Computed values

monoclinic RbV4O10 (space group C2/m, monoclinic) was studied in r2SCAN meta-GGA, where its average volume per atom equals 14 Å³/atom. Within r2SCAN meta-GGA, orthorhombic ScAgAl3 (space group Cmmm, orthorhombic) is found to have a shear modulus G of 36 GPa and a Young modulus of 95 GPa. Within r2SCAN meta-GGA, orthorhombic Sc3GeSe2 (space group Immm, orthorhombic) is found to have an average volume per atom of 21 Å³/atom. Within HSE06 hybrid DFT, monoclinic Li8Zn4Al2VSbS16 (space group P2, monoclinic) is found to have a computed bandgap energy of 2.3 eV.